Simulation summary

| Compound | Space group | Functional | Density of states within about 0.4 eV of the Fermi level [states/eV per atom] |
|---|---|---|---|
| MoGe<sub>2</sub> | Pnma | r²SCAN | 0.120 |